Computed values

Q: What does HSE06 give for a sheet of ZrSSe (two layers, turned 180°, Se over Zr)?
A: The computed band gap is 1.23 eV.